First-principles data

## an O vacancy near the interface of Si4O5N2 on Si(001), 0.8 Å into the amorphous Si4O5N2 from interface 1, total charge 0, reaction: among the atoms of Si-Si + HF, a step that breaks F-H and forms Si-F and Si-H
HSE06 results
remark: one path at one site in one model; a more direct path may be much lower; an end point may not be fully relaxed; may include a change elsewhere in the stack; more than one step, with one saddle converged; not checked against measurements
transition-state energy relative to the isolated neutral site and gas-phase HF: 0.59 eV

## regular arsenic-arsenic bond near the interface of Al₂O₃ with the arsenic-terminated (001) face of In₀.₅Ga₀.₅As, 1.2 Å into the In0.5Ga0.5As from interface 2, the lower As-terminated (001) face of In0.5Ga0.5As against Al2O3, total charge 0, reaction: among the atoms of As-As + HF, a step that breaks As-H, As-As and Al-F and forms As-As, As-H, Al-O, Al-F, O-Al and Al-F
r2SCAN results
remark: one path at one site in one model; a more direct path may be much lower; not checked against measurements
transition-state energy relative to the isolated neutral site and gas-phase HF: 0.25 eV

## an O vacancy near the interface of amorphous Al2O3 on amorphous SiO2, 6.1 Å into the amorphous SiO2 from interface 1, total charge 0, reaction: among the atoms of Si-Si + HF, a step that breaks F-H and forms Si-H and Si-F
r²SCAN+rVV10 results
remark: one path at one site in one model; a more direct path may be much lower; may include a change elsewhere in the stack; not checked against measurements
transition-state energy relative to the isolated neutral site and gas-phase HF: -0.31 eV